r²SCAN+rVV10 gives monoclinic (P21/c) Hf0.5Zr0.5O2 with Y on 6.25% of the cation sites and Cl on 3.12% of the anion sites (stress-free, one quasi-random Hf15Zr15Y2O62Cl2 cell) a mean Y charge state from Bader partitioning, positive for electron loss of 2.24 e, a mean Hf charge state from Bader partitioning, positive for electron loss of 2.72 e, a mean Zr charge state from Bader partitioning, positive for electron loss of 2.67 e, a mean O charge state from Bader partitioning, positive for electron loss of -1.35 e and a mean Cl charge state from Bader partitioning, positive for electron loss of -0.71 e.

PBEsol on HSE06 geometries gives Ga on Al's site next to La on Al's site in α-Al2O3 [R-3c] (charge -1, spin 1/2, about C1 symmetry, nucleus: O with 3 Al at 1.79 to 1.91 Å and 1 Ga at 2.00 Å, 2.0 Å from the atom with the most spin) (remark: this charge is never the stable one) a ¹⁷O A_iso of -127 MHz, an anisotropic part b of the ¹⁷O hyperfine interaction (A∥ = a_iso + 2b) of -13.8 MHz, a ¹⁷O quadrupole coupling constant of 1.60 MHz and a Voronoi atomic spin population ρ of 0.096 electrons.

HISS gives an O vacancy with added Cl near the Al2O3/Si(001) interface (0.2 Å into amorphous Al2O3 from interface 1, the upper Si(001) face against Al2O3) (remark: one site in one model; a metastable level in HSE06; the same calculation in HSE06 missed its lab check) a thermodynamic charge-state transition energy (0/-1) from the top of the silicon valence band of 1.16 eV.

a collision-limit estimate on r²SCAN-D4//PBE0-D3(BJ) gives the gas-phase reaction Ru(CO)4(PH3) → Ru(CO)3(PH3) + CO (remark: not checked against measurements) a log10 of an upper bound on the high-pressure rate constant in s⁻¹ at 200 °C of 1.8.